r2SCAN run on MgZnS₂ (I-42d, No. 122) finished: formation enthalpy = -1.30 eV per atom
r2SCAN run on K₂TiTeO₆ (R3, No. 146) finished: n-type DOS effective mass = 2.2 m_0, effective density of states for electrons at T = 300 K = 8.4e+19 cm⁻³, energy separation between the two lowest conduction bands = 1.37 eV, mh = 22 m_0, m*_DOS,h = 29 m_0, effective valence band density of states (300 K) = 4e+21 cm⁻³
r2SCAN+rVV10 run on Tl₆PaCl₁₂ (R-3, No. 148) finished: PDOS(EF) of thallium 6s orbitals per eV per atom of Tl = 0.64, PDOS(EF) of thallium 6p orbitals per eV per atom of Tl = 0.096, PDOS(EF) of protactinium 6d orbitals per eV per atom of Pa = 0.045, PDOS(EF) of protactinium 5f orbitals per eV per atom of Pa = 0.095, PDOS(EF) of chlorine 3p orbitals per eV per atom of Cl = 0.53
r2SCAN run on YCoH₄ (Cmcm, No. 63) finished: mh* along c = 0.19 m_0, mh* along a = 0.43 m_0, b-axis hole effective mass = 0.44 m_0